Computed values

Compound; Space group; Theory; Result
Pd2ZrGa; Fm-3m; r²SCAN; "wavelength of the reflectance dip 640 nm; R at the reflectance dip 37 %"
Tl3Hg2Cl7; I4/mmm, no. 139; HSE; "calculated minimum direct energy gap 2.42 eV; calculated band gap in the presence of spin-orbit coupling 1.55 eV; calculated spin-orbit-corrected direct band-gap energy 2.40 eV"
C19H17N3; P-1, no. 2; r²SCAN+rVV10; "mean Bader basin volume V_Bader of C 10.7 Å³; mean Bader basin volume V_Bader of H 6.5 Å³; mean Bader basin volume V_Bader of N 12.8 Å³"
InAm2NbO7; Imma, no. 74; r²SCAN; "E_VBM − E_VBM(opposite spin) 2.03 eV; energy of the other spin channel's band edge above the conduction band minimum 1.05 eV"
ScTl; P4/mmm; r²SCAN; "average QTAIM charge of Sc 1.31 e; average QTAIM charge of Tl -1.31 e"
K2Zn2MnS4; C2/m; r²SCAN; "hull distance 40 meV atom⁻¹; atomisation energy per atom 3.34 eV per atom; crystallographic density D_x 3.26 g/cm3"
TiSnNbO6; P-31c, no. 163; r²SCAN+U; "Ti 3d orbital occupancy per atom 2.0; DOS-weighted average of E − E_F over occupied Ti 3d states -5.61 eV; Sn 5s orbital occupancy per atom 0.9; DOS-weighted average of E − E_F over occupied Sn 5s states -7.63 eV; Sn 5p orbital occupancy per atom 0.9; DOS-weighted average of E − E_F over occupied Sn 5p states -7.22 eV"
Sr2Mg2Bi3; C2/m, no. 12; r²SCAN+SOC; "energy separation of the spin-split valence bands 0.00 meV; α (VB spin splitting) 0.00 eV Å; conduction-electron spin splitting 0.00 meV; linear spin-splitting coefficient of the conduction band 0.00 eV Å"
AlV3O6; C2, no. 5; r²SCAN+U; volume per atom 10.6 A^3/atom
KNaHfBr6; P-31c, no. 163; r²SCAN+rVV10; volume per atom 33.5 A^3/atom
Nb2RhIr9; P4/mmm, no. 123; r²SCAN; "smallest iridium–iridium separation d_min 2.73 Å; nearest-neighbour Nb–Ir distance 2.73 Å; nearest-neighbour Rh–Ir distance 2.73 Å"
In3Bi; Immm, no. 71; r²SCAN+rVV10; formation enthalpy 0.05 eV per atom